DFT results

compound & symmetry & method & E$_{form}$ [eV/atom] \\
\hline
LaAgSb & P63/mmc & N12 & -0.8 \\